When F₈Fe₂Mn (#121) is calculated with r²SCAN+U, the mean spins with what they induce (Mn) is 5 μB and the mean spins with what they induce (Fe) is 5 μB. When BaMn₂O₅Pr (#123) is calculated with DFT-r2SCAN, the mean spins with what they induce (Mn) is 4.34 μB.